formula, case, method, remark, result
gas-phase ion-pair formation e⁻ + Nb(O)Me3 → Nb(O)Me2⁺ + CH3⁻ + e⁻, -, CCSD(T)//ωB97X-D3(BJ), not checked against measurements; some of this molecule's thresholds have a large triples correction, thermodynamic threshold (T = 0 K) 10.40 eV
an extra Li atom in phosphosilicate glass with one P to eight Si, "charge +1, mean over cells' lowest sites", r2SCAN, this method missed its lab check; the glass is a bond-switching model, distance between Li and the closest atom 1.82 Å
amorphous Ta2O5 with 4.7×10¹⁴ OH/cm², "reaction O-H* + Ru(tmm)(CO)3 → O-Ru(CO)3(tmm·H)* (Ru(tmm)(CO)3 = tricarbonyl(trimethylenemethane)ruthenium) at a full inhibitor layer of bis(dimethylamino)dimethylsilane (bound by SiMe2(NMe2)2 + H* → SiC4H12N* + C2H7N; 3.1 per nm²), surface cell area 1.27 nm², p = 10 Pa", transition-state theory on rev-vdW-DF2//r2SCAN+rVV10, "not checked against measurements; an upper limit; from a constrained structure, not a true saddle; one patch of a glass that a learned potential made; the slab has a lower form; the true top may be higher; with estimated vibrations", "log10 k_fwd (k_fwd in s⁻¹, adsorbed reactant) at 250 °C -12.5"
bare Mo(110), "surface Mo atom (bonded to 10 Mo, and to Cl and Ta of the adsorbate; 0.1 Å above the adsorbate-free surface's top heavy atom; one of 2 alike) beside the adsorbed product of the step TaCl5 → TaCl4* + Cl*, coverage 0.89 per nm²", PBEsol ΔSCF on r2SCAN+rVV10 geometries, "its lab check passed, but had no case like this; the product may have lower forms", "Mo 3d5/2 core-level binding energy (CLBE, Fermi-level reference, aligned to one measured peak) 227.85 eV; molybdenum 3d5/2 core-electron binding energy shift (ΔCEBE) from the same level in the substrate -0.04 eV"